Sc2C3 (space group I-43d) was studied in rev-vdW-DF2 (remark: has imaginary modes), where its highest phonon frequency, without LO-TO splitting equals 1440 cm-1, its zero-point energy equals 0.074 eV/atom and its vibrational entropy at 298 K per mole of formula units equals 103.7 J/(mol K). Within ωB97M-V//ωB97X-D3(BJ), cleavage of free AsO₂Cl⁺ into AsOCl and O with the charge retained on the O fragment (remark: not checked against measurements) is found to have a dissociation energy at 0 K of 4.92 eV. the gas-phase dissociative ionization e⁻ + MoCpCl2 → MoCpCl⁺ + Cl + 2 e⁻ was studied in PBE0-D3(BJ)//ωB97X-D3(BJ) (remark: not checked against measurements), where its thermochemical threshold energy at 0 K equals 10.41 eV. an O vacancy at the 180° domain wall on (112̄0) in wurtzite ZnO (armchair inversion domain boundary, supercell charge +2, wall cross-section 116 Å² per defect, wall advancing without bending) was studied in PBEsol on r2SCAN+rVV10 geometries (remark: not checked against measurements; uncorrected for its images' field, which can attract the wall), where its barrier for the wall to step through the defect (easier direction) equals 0.679 eV, its barrier for the wall to step through the defect (harder direction) equals 0.679 eV, its highest overall climb for the wall to pass the defect (easier direction) equals 1.130 eV and its highest overall climb for the wall to pass the defect (harder direction) equals 1.130 eV. Within scalar-relativistic r2SCAN, the Ar + Te system (two neutral atoms in free space) (lowest electronic state found, unrestricted calculation) is found to have an expectation value of S² (2 Å apart) of 0.00, an expectation value of S² (2.2 Å apart) of 0.00, an expectation value of S² (2.4 Å apart) of 0.00, an expectation value of S² (2.6 Å apart) of 2.01, an expectation value of S² (2.8 Å apart) of 2.01 and an expectation value of S² (3 Å apart) of 2.01. the aqueous cleavage of the Si-O bond of Si(OH)3-OSi(OH)F2 (a cluster model of SiO2) by F⁻ (3 further explicit waters, etchant at 1 mol/L, associative path) was studied in ωB97M-V/SMD//B3LYP-D4 (remark: this method missed its lab check), where its Gibbs energy of the reactant complex relative to the separated reactants (25 °C) equals -7.9 kJ/mol, its Gibbs energy of the first transition state relative to the separated reactants (Si-F forms, 25 °C) equals 29.3 kJ/mol, its Gibbs energy of the intermediate relative to the separated reactants (adduct, 25 °C) equals -2.1 kJ/mol, its Gibbs energy of the second transition state relative to the separated reactants (Si-O breaks, 25 °C) equals 27.6 kJ/mol and its Gibbs energy of the product complex relative to the separated reactants (25 °C) equals 4.3 kJ/mol. An ordered monolayer of the carboxylic acid C12H24O2 (R-COOH → RCOO* + H*, R = undecyl, H* on a surface anion) on TiO₂ (anatase, (101) surface, no adsorbates) (2.58 molecules/nm², 1 per cell) was studied in rev-vdW-DF2, where its number of gauche bonds in the tails equals 0 per cell, its mean number of bonds to the surface equals 2 per molecule and its mean bond length from the molecule's O to the surface's Ti equals 2.07 Å. HNMe2 adsorbed on β-Si3N4(0001) with 6.0 OH and 6.0 NH per nm² (molecularly adsorbed at 0.67 per nm²) was studied in HSE06-D3//r2SCAN+rVV10 (remark: not checked against measurements; the surface is metastable, as it has a lower form), where its adsorption energy (negative if bound) equals -0.85 eV. Within r2SCAN+rVV10, NbCl₅ on hydroxylated monoclinic HfO₂(1̄11) with 2.3 terminal and 2.3 bridging OH per nm² (molecularly adsorbed at 0.76 per nm²) (remark: not checked against measurements; a bond of the surface opens) is found to have an adsorption energy (negative if bound) of -2.92 eV. t-ZrO₂ (space group P42/nmc) with uncompensated vacancies on 1.56% of the O sublattice (lattice-matched to the (111) plane of the polar phase at 0% biaxial strain, in its own lowest-energy orientation, Zr₃₂O₆₃ supercell) was studied in LDA (remark: not checked against measurements), where its mean optical permittivity equals 5.86. The reaction [C3H8Si]H* + RuO4 → [C3H8Si]ORuO2(OH)* at a full inhibitor layer of (dimethylamino)trimethylsilane (bound by SiMe3(NMe2) + H* → SiC3H9* + C2H7N; 0.7 per nm²) on methyl-terminated amorphous SiO₂ with residual OH (2.8 Si-CH₃ and 1.4 OH per nm²), a model of SiOCH (surface cell area 1.45 nm²) was studied in HSE06-D3(BJ)//r2SCAN+rVV10 (remark: not checked against measurements; one patch of a glass that a learned potential made; the slab may have a lower form), where its reaction energy (from the separated reactants to the adsorbed products) equals -1.63 eV. gaseous CMe2 (name: dimethylcarbon) was studied in binary-encounter-Bethe (BEB) theory on Hartree-Fock orbitals with an ωB97M-V threshold (remark: not checked against measurements; a ground state's spin is unsure), where its total electron-impact ionization cross section at 70 eV equals 8.11 Å², its total electron-impact ionization cross section at 100 eV equals 7.86 Å², its total electron-impact ionization cross section at 200 eV equals 6.17 Å², its total electron-impact ionization cross section at 500 eV equals 3.59 Å² and its total electron-impact ionization cross section at 1000 eV equals 2.17 Å². N,N-dimethylaniline adsorbed on amorphous Al2O3 with 7.2 OH per nm² (1.11 nm² cell, gas at 10 Pa) was studied in transition-state theory on rev-vdW-DF2//r2SCAN+rVV10 (remark: not checked against measurements; one patch of a glass that a learned potential made; the slab has a lower form), where its log10 of the equilibrium fractional coverage by the intact molecule, ignoring reactions (250 °C) equals -4.3. Within r²SCAN, an O atom (bonded to 3 In and 1 Zn; 3.20 Å from the defect) at interstitial H (charge +1; as a hydroxyl; nearest metals In at 2.6 Å, In at 2.7 Å, Zn at 2.7 Å, Zn at 2.8 Å and Zn at 3.0 Å) in amorphous phase of In-Ga-Zn-O with 2:1:2 cation stoichiometry (remark: such values missed their lab check; a learned potential made the glass) is found to have a quadrupole coupling C_Q of ¹⁷O of 3.20 MHz and a field-gradient asymmetry η of 0.34. An In atom (bonded to 5 O; 3.42 Å from the defect) at an O vacancy (charge 0; the missing O was bonded to 1 In and 2 Ga; nearest metals In at 1.6 Å, Ga at 1.7 Å, Ga at 2.9 Å, In at 3.1 Å and Zn at 3.4 Å) in amorphous phase of In-Ga-Zn-O with 1:2:1 cation stoichiometry was studied in HSE06 on r2SCAN geometries (remark: such values missed their lab check, which had only other elements; a learned potential made the glass; includes a lasting rearrangement of the glass), where its quadrupole coupling C_Q of ¹¹⁵In equals 210 MHz. An O atom (bonded to 2 Al at 1.71 to 1.75 Å with an angle of 133°; 6.0 Å into the amorphous Al2O3 from the interface) in a stack of a-Al₂O₃/1L-WSe₂ heterostructure was studied in HSE06 on HSE06+D3(BJ) geometries (remark: one small model of the interface), where its intrinsic-atomic-orbital (IAO) charge of O (ground state) equals -0.94 e.